Calculated properties

[B3LYP-D4/C-PCM with no outer waters] aqueous [Mg(H3SiO4)(OH)(H2O)4], octahedral, singlet, ligand bound by 1 O, protonated at O ×3; ligand, in any protonation state: silicate: Mg–ligand bond length (O donor) = 2.005 angstrom, Mg–O distance to the hydroxido ligand = 2.041 angstrom, shortest Mg–OH2 bond length = 2.121 angstrom, largest Mg–Ow bond distance = 2.201 angstrom